Calculated properties

| compound | space group | case | functional | remark | formation energy E_f [eV] |
|---|---|---|---|---|---|
| tetragonal Fe₂YBSi | I4mm | neutral boron vacancy defect (Vac_B), vs. pure elements, 25 atoms/cell | DFT-PBEsol | doubtful: it relaxed to a cell whose proportions differ from the given one's by over 8% | 2.95 |
| RuCu5 | C2/m | neutral Ru vacancy, 30-atom cell, Ru-rich | DFT-HSE06 | doubtful: it includes the strain energy of another functional's geometry | 0.81 |
| trigonal Zr₂ScBa₃O₉ | P3̄m1 | neutral oxygen vacancy defect (Vac_O) (next to 1 Sc and 1 Zr), vs. pure elements, 30 atoms/cell | MS-B86bl | doubtful: it includes the strain energy of another functional's geometry | -0.03 |
| HfPtPd2 | P4/mmm | neutral Hf-on-Pt antisite, 32-atom cell, from the pure elements | optPBE-vdW | doubtful: it includes the strain energy of another functional's geometry | 2.88 |
| monoclinic Sc₃AsTe₂ | C2/c | neutral scandium vacancy defect (Vac_Sc) (site 1 of 2), vs. pure elements, 36 atoms/cell | r2SCAN+rVV10+SOC | doubtful: it includes the strain energy of another functional's geometry | 1.28 |
| tetragonal Al₂Mg₆Sr | P4/mmm | neutral strontium on the magnesium site (Sr_Mg) (site 1 of 3), vs. pure elements, 72 atoms/cell | optB88-vdW | doubtful: it includes the strain energy of another functional's geometry | 0.65 |
| trigonal MoNb₂ZrS₈ | P3m1 | neutral molybdenum on the niobium site (Mo_Nb) (site 2 of 2), vs. pure elements, 36 atoms/cell | DFT-r2SCAN | doubtful: it includes the strain energy of another functional's geometry | 0.94 |
| monoclinic ordered Ga₀.₈₇₅Al₀.₁₂₅P₀.₈₇₅As₀.₁₂₅ | Cm | neutral phosphorus vacancy defect (Vac_P) (site 6 of 7), vs. pure elements, 32 atoms/cell | DFT-HSE06 | doubtful: it includes the strain energy of another functional's geometry | 3.62 |
| tetragonal Ga₄In₂P₃As₃ | P4̄m2 | neutral native phosphorus interstitial (Pᵢ), vs. pure elements, 24 atoms/cell | DFT-HSE06 | doubtful: it includes the strain energy of another functional's geometry | 3.19 |
| monoclinic GaNi₈Y₃ | Cm | neutral yttrium vacancy defect (Vac_Y) (next to 3 Ga, 12 Ni and 1 Y), vs. pure elements, 36 atoms/cell | SG4 | doubtful: it includes the strain energy of another functional's geometry | 2.22 |
| beta-elemental mercury | - | neutral native mercury interstitial (Hgᵢ), vs. pure elements, 32 atoms/cell | vdW-DF2 | doubtful: it includes the strain energy of another functional's geometry | 3.53 |
| K2CuPbN6O12 | Fmmm | neutral Cu interstitial, 44-atom cell, from the pure elements | DFT-r2SCAN | doubtful: this method may have relaxed the cell to another structure than the given one | 1.70 |
| trigonal Al₃Ga₃P₅Sb | P3m1 | neutral gallium vacancy defect (Vac_Ga) (site 1 of 3), vs. pure elements, 36 atoms/cell | DFT-HSE06 | doubtful: it includes the strain energy of another functional's geometry | 4.81 |
| tetragonal WV₂HfO₁₀ | P4 | neutral vanadium vacancy defect (Va_V), vs. pure elements, 28 atoms/cell | DFT-PBEsol | - | 11.46 |
| ZnIrF6 | R-3 | neutral Ir-on-Zn antisite, 32-atom cell, from the pure elements | SOGGA | doubtful: it includes the strain energy of another functional's geometry | 4.01 |
| tetragonal IrSrGe₃ | I4mm | neutral iridium vacancy defect (Vac_Ir), vs. pure elements, 25 atoms/cell | BEEF-vdW | doubtful: it includes the strain energy of another functional's geometry | 1.85 |